First-principles data

* monoclinic GaSbO<sub>4</sub> (C2/m, monoclinic): DFT-r2SCAN V/N 12 Å^3/atom
* tetragonal MnAgZnIn (P4mm, tetragonal), -2.25% uniaxial strain along [110]: DFT-PBEsol (remark: doubtful: it relaxed to a cell whose proportions differ from the given one's by over 8%) net spin moment 0.7 μB/atom
* monoclinic HfTaPd<sub>10</sub> (C2/m, monoclinic): DFT-r2SCAN a-axis lattice constant 7.965 angstrom, lattice constant b 7.962 angstrom, c 6.144 angstrom, density 12.83 g/cm³, ⟨d<sub>NN</sub>⟩ 2.731 angstrom, conventional unit-cell parameter β 108.9 degrees
* cubic PdAl<sub>2</sub> (Fm-3m, cubic): optPBE-vdW V/N 18 Å^3/atom
* monoclinic TiPtSSe<sub>3</sub> (Pm, monoclinic): rev-vdW-DF2+SOC DOS near E<sub>F</sub> (about ±0.2 eV) 0.075 states/eV per atom
* rhombohedral NaAsF<sub>6</sub> (R-3, rhombohedral): PET-OMAD-S+D3(BJ) (machine-learned potential) (remark: without LO-TO splitting) maximum zone-center phonon frequency (no LO-TO splitting) 676 1/cm
* rhombohedral OsGaCl<sub>6</sub> (R-3m, rhombohedral): HSE12 (remark: not the ground state) net spin moment 0.0 μB/atom
* BeMn3Se4 (Cm): DFT-PBEsol E<sub>form</sub> -0.4 eV per atom
* orthorhombic Ti<sub>3</sub>Zn<sub>2</sub>Cd (Cmmm, orthorhombic): DFT-PBEsol net spin moment 0.2 μB/atom
* monoclinic Lu<sub>4</sub>N<sub>2</sub>O<sub>3</sub> (C2/m, monoclinic): DFT-r2SCAN lowest zone-center optical phonon frequency (negative if imaginary) 72.26 1/cm, ⟨ε<sub>∞</sub>⟩ 5.048, direction-averaged n(0) 2.247
* ScAlN2 (R3m): DFT-PBEsol polycrystalline shear modulus in the Voigt-Reuss-Hill approximation 54.86 GPa, E<sub>VRH</sub> 148.3 GPa, c<sub>11</sub> 277.5 GPa, c<sub>12</sub> 112.4 GPa, c<sub>13</sub> 95.85 GPa
* Sr2Hf3O8 (C2/m): DFT-r2SCAN shortest bond length from Hf to its first coordination sphere 2.037 angstrom, distance from hafnium to the furthest atom in its first coordination sphere 2.214 angstrom
* SrPt2ZnGa (I-4m2): DFT-PBEsol electron-phonon resistivity at 300 K 15 micro-ohm cm
* Cd5SSeTe3 (R3m, rhombohedral): PET-OMAD-S (machine-learned potential) V/N 31 Å^3/atom
* trigonal BeCd<sub>2</sub>Te<sub>3</sub> (P3m1, trigonal), +1.2% biaxial strain in the (0001) plane: DFT-r2SCAN lowest zone-center optical phonon frequency (negative if imaginary) 21.21 1/cm, ⟨ε<sub>∞</sub>⟩ 7.314, direction-averaged n(0) 2.704
* orthorhombic BaSrHgAs<sub>2</sub> (Cmc2<sub>1</sub>, orthorhombic): PET-OMat-S (machine-learned potential) lowest zone-center optical phonon frequency (negative if imaginary) 44.35 1/cm
* tetragonal Cd<sub>4</sub>S<sub>3</sub>Se (I4/mmm, tetragonal), -1% uniaxial strain along [100]: DFT-r2SCAN (remark: without LO-TO splitting) maximum zone-center phonon frequency (no LO-TO splitting) 247 1/cm
* trigonal CsKNaSb (P-3m1, trigonal), -4.5% uniaxial strain along [11-20]: DFT-r2SCAN V/N 41 Å^3/atom
* tetragonal SiS2 (I-42d): HSE12 theoretical band-gap energy 4.5 eV
* TiTa2Ge2Si4 (C222): MACE-MPA-0 (machine-learned potential) lowest zone-center optical phonon frequency (negative if imaginary) 112.2 1/cm
* Sc2TiSnN (P4/mmm): DFT-PBEsol E<sub>form</sub> -1.2 eV per atom
* monoclinic SrCaO<sub>4</sub> (P2/c, monoclinic): DFT (LDA) V/N 13 Å^3/atom
* TaAu (Pmmn): DFT-r2SCAN electron-phonon resistivity at 300 K 23 micro-ohm cm
* tetragonal Ni<sub>3</sub>Sn (I4/mmm, tetragonal): HISS lowest zone-center optical phonon frequency (negative if imaginary) 170.9 1/cm